Simulation summary

At the r2SCAN+SOC level, ordered In0.2Ga0.4Al0.4N (I4mm, no. 107) (remark: doubtful: it includes the strain energy of another functional's geometry) shows an enthalpy of formation of -0.51 eV/atom.